{"formula": "Zr2Rh2Ga3", "sg": "C2/m", "xc": "r2SCAN meta-GGA", "electric field gradient (EFG) Vzz at zirconium nuclei [×10²¹ V/m²]": -3.82, "ηQ(Zr)": 0.05, "modulus of the zirconium nuclear quadrupole coupling e²Qq/h [MHz]": 16.3, "highest nuclear quadrupole resonance frequency of zirconium [MHz]": 4.88, "electric field gradient (EFG) Vzz at rhodium nuclei [×10²¹ V/m²]": 5.31, "ηQ(Rh)": 0.71}
{"formula": "Ba2Cu2IrO6", "sg": "C2/m", "xc": "r²SCAN+U", "magnitude of the Ir spin magnetic moment with spin-orbit coupling [μB]": 0.84, "magnitude of the O spin magnetic moment with spin-orbit coupling [μB]": 0.12}